Calculated properties

At the r²SCAN+rVV10 level, MnRbI$_3$ in P$\bar{1}$ shows a largest spin moment on one atom of 4.482 μB.